DFT results

r2SCAN+rVV10 run on a-(Ta2O5)0.401(HfO2)0.394(ZrO2)0.146(Nb2O5)0.058 (remark: a learned potential made the glass) finished: volumetric mass density = 7.447 g/cm3, elastic modulus = 100.421 GPa, average cation CN = 5.916, mean bond length = 2.021 Å, formation energy per atom = -3.237 eV/atom
r2SCAN+rVV10 run on amorphous Hf68Lu32 oxynitride with 50% N (remark: a learned potential made the glass) finished: density d = 9.76 g/cm3
r2SCAN+rVV10 run on a-Ge22As20Te29Se29 (at.%) (remark: a learned potential made the glass) finished: volumetric mass density = 4.825 g/cm3, elastic modulus = 18.248 GPa, average atomic coordination = 2.640, mean bond length = 2.517 Å, formation energy per atom = -0.028 eV/atom
r2SCAN+rVV10 run on amorphous Ge23In7S40Se30 (remark: a learned potential made the glass) finished: volumetric mass density = 3.578 g/cm3, elastic modulus = 18.428 GPa, average atomic coordination = 2.693, mean bond length = 2.352 Å, formation energy per atom = -0.262 eV/atom
a learned potential run on a-Se75Ge25 finished: volumetric mass density = 3.883 g/cm3, number density = 30.215 atoms/nm³, average coordination number Z = 2.503
r2SCAN+rVV10 run on a-SnO2–In2O3 (68.4 mol% SnO2, 31.6 mol% In2O3) (remark: a learned potential made the glass) finished: density d = 6.70 g/cm3
r2SCAN+rVV10 run on a-(HfO2)0.69(Al2O3)0.101(Sc2O3)0.089(MgO)0.119 (remark: a learned potential made the glass) finished: volumetric mass density = 7.352 g/cm3, elastic modulus = 142.906 GPa, average cation CN = 5.816, mean bond length = 2.059 Å, formation energy per atom = -3.595 eV/atom
r²SCAN run on amorphous Ni76Ta10P14 alloy (at.%) (remark: a learned potential made the glass) finished: density d = 9.78 g/cm3
r2SCAN+rVV10 run on a-As39Te34S27 (at.%) (remark: a learned potential made the glass) finished: volumetric mass density = 4.509 g/cm3, elastic modulus = 18.027 GPa, average atomic coordination = 2.427, mean bond length = 2.492 Å, formation energy per atom = 0.035 eV/atom
r²SCAN run on amorphous Co58Ni20W7P15 alloy (at.%) (remark: a learned potential made the glass) finished: volumetric mass density = 9.424 g/cm3, average atomic coordination = 12.127, mean bond length = 2.496 Å, formation energy per atom = -0.034 eV/atom
r²SCAN run on amorphous Fe59Co9B32 alloy (at.%) (remark: a learned potential made the glass) finished: volumetric mass density = 7.204 g/cm3, average atomic coordination = 11.92, mean bond length = 2.392 Å, formation energy per atom = -0.033 eV/atom
r²SCAN run on amorphous Fe58B28Cr7Mo7 (remark: a learned potential made the glass) finished: volumetric mass density = 7.368 g/cm3, average atomic coordination = 11.975, mean bond length = 2.449 Å, formation energy per atom = 0.030 eV/atom